PBEsol gives Mo5Ag2 (Fmmm) a density of states within about 0.2 eV of the Fermi energy of 0.678 states/eV per atom. PBEsol predicts that Pd3Fe (Pm-3m) (in the Ni3Fe lattice) has a density of states within about 0.2 eV of the Fermi energy of 0.977 states/eV per atom, a Fermi velocity averaged over the Fermi surface of 3.189 10⁵ m/s, a spin polarisation in the vicinity of the Fermi level of -46.76 % and a maximum local spin moment of 2.883 μ_B. In experiments on unstrained Pd3Fe (Cu3Au type, Pm-3m), the ordered moment is 2.73 μB (for Fe, 300 K, neutron diffraction and magnetization).